Compound; Space group; Functional; Remark; Result
MgO6SiY2; R-3, #148; SevenNet-l3i5+D3(BJ) (machine-learned potential); -; "single-crystal elastic constant C44 36.62 GPa; ν (Hill average) 0.359; v_L (polycrystal) 6.809 km/s; polycrystalline transverse sound velocity 3.196 km/s; elastic Debye temperature θ_D 490.4 K"
Al2Pd; Fm-3m, #225; r2SCAN; -; "single-crystal elastic constant C44 42.99 GPa; ν (Hill average) 0.357; v_L (polycrystal) 5.773 km/s; polycrystalline transverse sound velocity 2.721 km/s; elastic Debye temperature θ_D 353.8 K"
MgPdZn2; P4/mmm, #123; SevenNet-0 (machine-learned potential); -; "single-crystal elastic constant C44 23.98 GPa; ν (Hill average) 0.414"
BaFeRuSe6; P312, #149; r2SCAN; doubtful: it relaxed to a cell whose proportions differ from the given one's by over 8%; "single-crystal elastic constant C44 0.55 GPa; largest on-site spin moment 2.921 μB"
Cu2LiSe4V; P-42m, #111; PET-OMAD-S (machine-learned potential); -; "single-crystal elastic constant C44 3.02 GPa; ν (Hill average) 0.312"
CaNRh; P4_2/mmc, #131; PET-OMAD-S (machine-learned potential); -; "single-crystal elastic constant C44 42.03 GPa; ν (Hill average) 0.290; v_L (polycrystal) 5.382 km/s; polycrystalline transverse sound velocity 2.927 km/s; elastic Debye temperature θ_D 390.5 K"
BiLaMnO6; P312, #149; PBEsol; not the ground state; "single-crystal elastic constant C44 55.24 GPa; largest on-site spin moment 2.452 μB; ν (Hill average) 0.336; v_L (polycrystal) 5.490 km/s; polycrystalline transverse sound velocity 2.731 km/s; elastic Debye temperature θ_D 381.2 K"
AsCsZn; P4/nmm, #129; PBEsol; -; "single-crystal elastic constant C44 10.94 GPa; ν (Hill average) 0.178; v_L (polycrystal) 2.607 km/s; polycrystalline transverse sound velocity 1.631 km/s; elastic Debye temperature θ_D 176.9 K"